According to B3LYP-D4/C-PCM with no outer waters, [MoCl2(OH)(H2O)3] in aqueous solution (octahedral, quartet) has a shortest molybdenum–chlorine bond length of 2.451 Å, a longest Mo–Cl bond of 2.458 Å, a d(Mo–OH) of 2.017 Å, a shortest Mo–O(water) distance of 2.181 Å and a max. molybdenum–water bond length r(Mo–Ow) of 2.245 Å.

At the B3LYP-D4/C-PCM with no outer waters level, [MoCl4(H2O)2] in aqueous solution (distorted octahedral, triplet) shows a shortest molybdenum–chlorine bond length of 2.324 Å, a longest Mo–Cl bond of 2.342 Å and a Mo–Ow bond distance of 2.235 Å.